Simulation summary

formula	symmetry	system	method	remark	change in work function (Φ − Φ_clean) [eV]
Cu	Fm-3m	solute Ru on the (111) surface, unreconstructed, with the A step (close-packed, with a square microfacet), on the vicinal (557) surface with terraces 12.4 Å wide, one Ru per 7.6 Å of step, with Ru in place of a top-layer Cu atom in the terrace's middle	PBEsol	converged only to about 0.04 eV	0.08
hexagonal ruthenium	P63/mmc	tin as a solute on the (0001) face, substitutional Sn on an edge Ru site of the close-packed B-type step ({111}-like microfacet), one solute atom per 8.1 Å of step, unreconstructed stepped (01-19) surface, alternating A- and B-type steps, average terrace width 10.5 Å	PBEsol	converged only to about 0.04 eV	-0.01